Simulation summary

bare TiN(100), C atom (in CO; bonded to O, and to Ti of the surface) of the adsorbed product of the step CoCp(CO)2 → Co(C5H5)(CO)* + CO*, coverage 0.86 per nm² by r²SCAN ΔSCF on r²SCAN+rVV10 geometries (remark: its lab check passed, but had no case like this; the product may have lower forms) → C 1s binding energy (referenced to the Fermi level, calibrated to one measured line) 285.91 eV
α-quartz SiO2(0001) with a geminal silanol surface concentration of 9.7 × 10¹⁴ cm⁻², C atom (in a molecule with no bond to the surface; bonded to 3 H and C; one of 2 alike) of intact adsorbed iPrOH, coverage 0.70 per nm² by HSE06 ΔSCF on r²SCAN+rVV10 geometries (remark: its lab check passed, but had no case like this) → C 1s binding energy (referenced to the vacuum level of the adsorbate-free surface, calibrated to one measured line) 290.33 eV